First-principles data

Compound	Theory	Remark	Result
Σ75 (7-51)[11-2] symmetric tilt grain boundary in rock-salt HfN	DFT-r2SCAN	not checked against measurements	separation work with plain, relaxed crystal surfaces as the final state 3.17 J/m²; work of cohesion of the perfect crystal across the grain-boundary planes 5.05 J/m²
fcc Au Σ29(423)/[112̄] symmetric tilt boundary	DFT-r2SCAN	not checked against measurements	separation work with plain, relaxed crystal surfaces as the final state 1.60 J/m²; work of cohesion of the perfect crystal across the grain-boundary planes 1.96 J/m²
Σ67 (337)[1-10] symmetric tilt grain boundary in rock-salt TiC	DFT-r2SCAN	not checked against measurements	separation work with plain, relaxed crystal surfaces as the final state 6.23 J/m²; work of cohesion of the perfect crystal across the grain-boundary planes 8.41 J/m²
the Σ35 (513)[11-2] symmetric tilt grain boundary in bcc Ta	DFT-r2SCAN	not checked against measurements; may depend on the cell's size	separation work with plain, relaxed crystal surfaces as the final state 4.08 J/m²
the Σ5 (310)[001] symmetric tilt grain boundary in rutile SnO2	DFT-r2SCAN	not checked against measurements	separation work with plain, relaxed crystal surfaces as the final state 3.10 J/m²; work of cohesion of the perfect crystal across the grain-boundary planes 4.27 J/m²
asymmetric Σ3 (551̄)/(117) tilt boundary about [11̄0] in rock-salt-structured MgO	DFT-r2SCAN	not checked against measurements	separation work with plain, relaxed crystal surfaces as the final state 2.90 J/m²; work of cohesion of the perfect crystal across the grain-boundary planes 5.18 J/m²
the (10-15)[1-210] symmetric tilt grain boundary in hcp Hf	DFT-r2SCAN	not checked against measurements; may depend on the cell's size	separation work with plain, relaxed crystal surfaces as the final state 3.08 J/m²
Σ57 (871)[-111] symmetric tilt grain boundary in fcc Rh	DFT-r2SCAN	not checked against measurements; a lower structure may exist; may depend on the cell's size	separation work with plain, relaxed crystal surfaces as the final state 4.05 J/m²
Σ3 (111)[1-10] symmetric tilt grain boundary in rock-salt TaC	DFT-r2SCAN	not checked against measurements	separation work with plain, relaxed crystal surfaces as the final state 8.28 J/m²; work of cohesion of the perfect crystal across the grain-boundary planes 8.50 J/m²
symmetric Σ17 (223) [11̄0] tilt boundary in body-centered cubic tungsten	DFT-r2SCAN	not checked against measurements	separation work with plain, relaxed crystal surfaces as the final state 5.36 J/m²; work of cohesion of the perfect crystal across the grain-boundary planes 7.80 J/m²
Σ31 (651)[-111] symmetric tilt grain boundary in fcc Al	DFT-r2SCAN	not checked against measurements	separation work with plain, relaxed crystal surfaces as the final state 1.70 J/m²; work of cohesion of the perfect crystal across the grain-boundary planes 2.25 J/m²
Σ9 (111)/(-1-15)[1-10] asymmetric tilt grain boundary in rock-salt TiN	DFT-r2SCAN	not checked against measurements; a lower structure may exist	separation work with plain, relaxed crystal surfaces as the final state 3.32 J/m²
the Σ25 (710)[001] symmetric tilt grain boundary in β-Sn	DFT-r2SCAN	not checked against measurements; r2SCAN puts another bulk phase lower; a lower structure may exist; may depend on the cell's size; the boundary is a wide layer	separation work with plain, relaxed crystal surfaces as the final state 0.68 J/m²
[12̄10]-tilt (303̄4) symmetric grain boundary in hexagonal close-packed rhenium	DFT-r2SCAN	not checked against measurements; may depend on the cell's size	separation work with plain, relaxed crystal surfaces as the final state 5.76 J/m²
the Σ93 (825)[11-2] symmetric tilt grain boundary in fcc Ir	DFT-r2SCAN	not checked against measurements	separation work with plain, relaxed crystal surfaces as the final state 4.58 J/m²; work of cohesion of the perfect crystal across the grain-boundary planes 6.43 J/m²
β-Ga₂O₃ (111) twin boundary	DFT-r2SCAN	not checked against measurements	separation work with plain, relaxed crystal surfaces as the final state 2.35 J/m²; work of cohesion of the perfect crystal across the grain-boundary planes 3.09 J/m²